Calculated properties

According to r²SCAN+rVV10, the reaction O-HfI3* + H2S → O-HfI2(SH)* + HI (co-reactant's ligand exchange; following O-H* + HfI4 → O-HfI3* + HI; the grafted Hf is bonded to one O and one OH of the surface) on α-cristobalite SiO2(101) surface with a single-silanol density of 4.9 nm⁻² (in-plane supercell area 1.63 nm²) (remark: this method missed its lab check on barriers) has an activation barrier (from the adsorbed state) of 0.88 eV, a transition-state energy (relative to the separated reactants) of 0.35 eV, a reverse barrier (from the adsorbed products) of 0.17 eV and an overall barrier (largest rise from any state to a later one, desorption included) of 1.06 eV.
At the r²SCAN level, an O vacancy holding one H (charge 0; with one electron trapped on metals) in non-crystalline In–Ga–Zn oxide with [In]:[Ga]:[Zn] = 1:3:2 (remark: not checked against measurements; a learned potential made the glass; such forms are almost never the stable ones; some sites may ionize in a larger cell) shows a standard deviation of the whole ESR pattern from In, Ga and H hyperfine splittings (mean over 18 sites) of 138.8 mT, a standard deviation of the whole ESR pattern from In, Ga and H hyperfine splittings (lowest of 18 sites) of 49.4 mT, a standard deviation of the whole ESR pattern from In, Ga and H hyperfine splittings (highest of 18 sites) of 481.3 mT and a scatter (1σ) of the standard deviation of the whole ESR pattern from In, Ga and H hyperfine splittings (over 18 sites) of 105.4 mT.
According to r²SCAN, the hcp Ru(0001) / melt-quenched Ti2ON (thickness ≈ 10 Å) / hcp Ru(0001) trilayer (energetically most favorable of 3 small supercell samples, bottom-to-top layer order, in-plane alignment with close-packed rows parallel) (remark: a learned potential made the glass; the film is partly ordered) has a net Bader charge per area of the lower Ru of -5.1 e/nm², a net Bader charge per area of the Ti2ON of 10.7 e/nm² and a net Bader charge per area of the upper Ru of -5.6 e/nm².
At the r²SCAN on r²SCAN+rVV10 geometries level, a surface Rh atom (bonded to 9 Rh, and to O of the adsorbate; 0.1 Å above the adsorbate-free surface's top heavy atom) beside intact adsorbed acetic acid on adsorbate-free Rh(111) (surface coverage 1.01 nm⁻²) shows a Bader charge of Rh (ground state) of 0.14 e and a Bader charge of Rh (with the core hole, counting its charge) of 0.01 e.
According to LAK on r²SCAN geometries, an O atom (bonded to 1 In, 1 Ga and 2 Zn; 2.69 Å from the defect) at an O vacancy holding one H (charge -1; as H on metal; the missing O was bonded to 2 In and 1 Ga; nearest metals In at 1.6 Å, In at 2.0 Å, In at 2.9 Å, In at 3.5 Å and Ga at 3.5 Å) in amorphous InGaZnO4 of low density (5.24 g/cm³) (remark: such values missed their lab check; a learned potential made the glass; metals trap two of the electrons, and in HSE06 such forms are almost never as stable as charge +1) has a quadrupole coupling C_Q of ¹⁷O of -1.59 MHz.
At the a collision-limit estimate on PBE0-D3(BJ) level, the gas-phase reaction CuCp → Cu + Cp (remark: not checked against measurements) shows a log10 of an upper bound on the high-pressure rate constant in s⁻¹ (200 °C) of -5.8, a log10 of an upper bound on the high-pressure rate constant in s⁻¹ (300 °C) of -1.8 and a log10 of an upper bound on the high-pressure rate constant in s⁻¹ (400 °C) of 1.0.
According to RPBE//rev-vdW-DF2, CH3CHC* → CH2CHC* + H* on Ir(211) has an activation barrier from the adsorbed reactant of 0.78 eV.
At the ωB97M-V/SMD//B3LYP-D4 with no outer waters level, the aqueous conversion of [Ba(C2H4NO2)(H2O)8]⁺ (distorted tricapped trigonal prismatic, singlet, ligand bound by 1 carboxyl O) to [Ba(C2H4NO2)(H2O)9]⁺ (bicapped square antiprismatic, singlet, ligand bound by 1 carboxyl O) (balanced by liquid water; ligand, in any protonation state: glycinate) (remark: not checked against measurements) shows a standard Gibbs energy change at 25 °C of 23.7 kJ/mol.
At the PBEsol ΔSCF on r²SCAN+rVV10 geometries level, a C atom (bonded to 3 H and Si; one of 2 alike) of intact adsorbed SiMe2(NMe2)2 on Ru(0001)-(2×2) with 0.25 ML of O in hcp sites (surface coverage 0.99 nm⁻²) (remark: its lab check passed, but had no case like this; the hole is probably overscreened in this small cell; a charge-transfer final state, so the main line may lie higher) shows a core-level C 1s binding energy (from the Fermi level, calibrated to one measured line) of 284.95 eV.
At the HSE06 on r²SCAN geometries level, an O atom (bonded to 1 Ga and 3 Zn at 1.91 to 2.19 Å) in amorphous GaZnO_x (Ga/Zn = 1/1) (quenched structure 2, no defects) (remark: such values missed their lab check; a learned potential made the glass) shows a quadrupole coupling C_Q of ¹⁷O of 4.79 MHz.
According to HSE06, F_i in monoclinic zirconium dioxide (overall spin moment 2 μB when the defect charge is +1, 1 μB when it is 0, metastable arrangement when it is 0) (remark: the same atoms are lower as another defect; the host also self-traps holes; from an extrapolated curve; such barriers missed their lab check, and real ones can be far lower) has a classical capture barrier from the configuration-coordinate curves (hole capture at charge 0) of 0.07 eV and a Marcus capture barrier (hole capture at charge 0) of 0.09 eV.
According to rev-vdW-DF2, SiBr2Cl2(ads) → SiBrCl2(ads) + Br(ads) on TiSi(210) (Si termination, b < c < a setting) (remark: this method missed its lab check; the saddle is mainly another motion than the bond's breaking) has an activation barrier from the adsorbed reactant of 0.18 eV and an energy of the transition state relative to the gas-phase reactant of -0.54 eV.
According to HSE06, wurtzite AlN co-doped with Be (25% of cation sites) and Sn (25% of cation sites) (zero external stress, random alloy modelled by one Al24Be12Sn12N48 SQS) (remark: not checked against measurements) has a lattice constant a of 3.143 Å and a lattice constant c of 5.021 Å.
At the B2GP-PLYP-D3(BJ)//ωB97X-D3(BJ) level, dissociative electron attachment to gas-phase HfCl3(NC4H8) yielding Cl⁻ and HfCl2(NC4H8) (ligand: pyrrolidino) (remark: not checked against measurements) shows a thermochemical threshold energy at 0 K of 1.85 eV.
At the RPBE//r²SCAN+rVV10 level, the reaction SbCl3(g) → SbCl2* + Cl* (dissociative adsorption) at two bonded surface atoms (bare Si and bare Si) on Si(110) with H termination away from the reaction site (in-plane supercell area 1.25 nm²) (remark: not checked against measurements) shows a reaction energy (from the separated reactants to the product) of -1.67 eV.
According to r²SCAN+rVV10, a Pca2_1 HfO2 (111) slab in vacuum (8 cation layers) (polar direction c, 45 Å² surface cell with 1 F⁻ attached to the positive face and 1 O exchanged for F on the negative face) (remark: not checked against measurements) has a change from the bulk in the spacing between cation layers 1 and 2 (counted from the polarization's positive face) of 0.1 %, a change from the bulk in the spacing between cation layers 2 and 3 (counted from the polarization's positive face) of -0.1 %, a change from the bulk in the spacing between cation layers 3 and 4 (counted from the polarization's positive face) of 0.0 %, a change from the bulk in the spacing between cation layers 4 and 5 (counted from the polarization's positive face) of 0.0 %, a change from the bulk in the spacing between cation layers 5 and 6 (counted from the polarization's positive face) of 0.0 % and a change from the bulk in the spacing between cation layers 6 and 7 (counted from the polarization's positive face) of 0.2 %.
According to rev-vdW-DF2, the reaction HCHO* → HCO* + H* on Sc/Si-terminated ScSi(010) (axes c < a < b) (remark: this method missed its lab check) has an activation barrier from the adsorbed reactant of 0.94 eV and an energy of the transition state relative to the gas-phase reactant of -1.20 eV.
According to optB88-vdW//rev-vdW-DF2, the reaction HCHO* → HCO* + H* on Si-terminated tetragonal MoSi2(112) (remark: not checked against measurements) has a reaction energy (each species adsorbed separately) of 0.25 eV.
At the r²SCAN+rVV10 level, a C atom (bonded to H, O and C, and to 2 Mo of the surface) of intact adsorbed MeCHO on Mo(110)-(2×1) with 0.5 ML of O in threefold hollow sites (surface coverage 0.89 nm⁻²) shows a bond length C-H of 1.10 Å, a bond length C-O of 1.40 Å, a bond length C-C of 1.51 Å, a shortest bond length C-Mo (to the surface) of 2.36 Å, a longest bond length C-Mo (to the surface) of 2.69 Å and a height above the adsorbate-free surface's top heavy atom of 0.9 Å.
According to DD-RSH-CAM, Re_Si in 4H-silicon carbide (2b site, CN = 4 (C), d_avg = 1.89 Å) has a zero phonon line (hole capture at charge 0) of 2.08 eV, a relaxation energy (hole capture at charge 0) of 0.26 eV, a mean phonon energy (hole capture at charge 0) of 85 meV, a lower bound on the Huang Rhys factor (hole capture at charge 0) of 3.0, a classical barrier to nonradiative capture (hole capture at charge 0) of 3.21 eV and an emission peak if radiative (hole capture at charge 0) of 1.82 eV.
At the r²SCAN+rVV10 level, the reaction HfCp(NMe2)3 → Hf(C5H5)(NMe2)2* + NMe2* (HfCp(NMe2)3 = (cyclopentadienyl)tris(dimethylamido)hafnium) at a full inhibitor layer of hexafluoroacetylacetone (enol) (bound by Hhfac → C5HO2F6* + ½ H2; 2.7 per nm²), less one molecule per cell, on clean copper (111) surface (in-plane cell area 1.48 nm²) (remark: not checked against measurements; the inhibitors move aside, over an unknown barrier) shows a reaction energy (from the separated reactants to the adsorbed products) of -0.08 eV.
At the r²SCAN with HSE06 band edges level, Mg_Y in YAl3N4 (Cm, no. 8) (ordered alloy, under the most favorable growth conditions for the defect, Δμ_Mg = -0.85 eV and Δμ_Y = -2.89 eV relative to the elemental phases) (remark: the host itself is unstable; the chemical potentials are unsure; not checked against measurements) shows a formation energy with Fermi level at valence band top (charge +1) of -1.03 eV, a formation energy with Fermi level at valence band top (charge 0) of -0.45 eV, a formation energy with Fermi level at valence band top (charge -1) of 0.74 eV and a formation energy with Fermi level in mid gap of -1.12 eV.
According to r²SCAN+rVV10, AlCl3 adsorbed on bare Ge(111), with adatoms and rest atoms (2×2) (coverage 0.60 × 10¹⁴ cm⁻², molecular state) has a shortest bond from adsorbate Al to surface Ge of 2.50 Å and a largest change in Al-Cl bond length on adsorption of 0.071 Å.
According to a collision-limit estimate on r²SCAN-D4//PBE0-D3(BJ), the gas-phase reaction SiCl3(OH) → SiCl2(OH) + Cl (remark: not checked against measurements) has a log10 of an upper bound on the high-pressure rate constant in s⁻¹ (200 °C) of -32.6, a log10 of an upper bound on the high-pressure rate constant in s⁻¹ (300 °C) of -23.9 and a log10 of an upper bound on the high-pressure rate constant in s⁻¹ (400 °C) of -17.7.